crystal; system; functional; force pulling the Si(OH) back (at 58.25 fs) [eV/Å]; force pulling the Si(OH) back (at 71.58 fs) [eV/Å]; force pulling the Si(OH) back (at 86.33 fs) [eV/Å]
α-cristobalite SiO2(101) with 4.9 single silanols per nm²; recoil ejection of Si(OH) from the surface, kick along the outward normal to the group Si(OH) as a whole, which has 3 Si-O bonds to the surface and whose Si lies 1.59 Å below the highest atom, 1.63 nm² cell at 0 K, one trajectory after a recoil of 25.19 eV; r²SCAN molecular dynamics; 1.30; 1.09; 0.39